Calculated properties

Calculations on the aqueous cleavage of the Si-N bond of Si(NHSiH3)(OH)2-NHSiH3 (a cluster model of silicon nitride) by HO2⁻ (keeping its O-O bond) (3 further explicit waters, etchant at 1 mol/L, associative path) with r²SCAN-D4/SMD//B3LYP-D4 (remark: this method missed its lab check; the change with temperature is unreliable; ωB97M-V's Si-N barriers are far below those from measured etch rates) yield a log10 of the Eyring rate per bond in s⁻¹ (80 °C, 1 mol/L of etchant) of 4.6. Calculations on aqueous Si-N scission with HF$_{2}$⁻ as the etching species (SiF$_{3}$-NHSi(CH$_{3}$)$_{3}$ cluster for SiCN) (associative pathway, 3 additional explicit waters, etchant concentration 1 mol/L) with PBE0-D3(BJ)/SMD//B3LYP-D4 (remark: this method missed its lab check) yield a Gibbs energy of the reactant complex relative to the separated reactants (25 °C) of 30.8 kJ/mol, a Gibbs energy of the first intermediate relative to the separated reactants (adduct, 25 °C) of -6.0 kJ/mol, a Gibbs energy of the second transition state relative to the separated reactants (2 H transfers, 25 °C) of 6.0 kJ/mol, a Gibbs energy of the second intermediate relative to the separated reactants (adduct, 25 °C) of -10.5 kJ/mol, a Gibbs energy of the third transition state relative to the separated reactants (Si-O forms, 25 °C) of -4.4 kJ/mol and a Gibbs energy of the third intermediate relative to the separated reactants (adduct, 25 °C) of -36.3 kJ/mol.